Computed values

## monoclinic gallium oxide, Be_{Ga}–Li_{i}, charge +1, spin 1/2, on the Ga site with 4 O at a mean 1.84 Å, about Cs symmetry
DD-PBE0 on HSE06 geometries results
net spin on all the Be atoms: 0.00 electrons
net spin on all the Ga atoms: -0.01 electrons
net spin on all the Li atoms: 0.00 electrons
net spin on all the O atoms: 1.02 electrons